Calculated properties

* Co6Ge2MgSi4 in P3m1: DFT-LDA (remark: doubtful: it includes the strain energy of another functional's geometry) energy of mixing ΔE_mix (reference states: MgCo6Ge6 and MgCo6Si6, both in space group P6/mmm) 1.318 meV/atom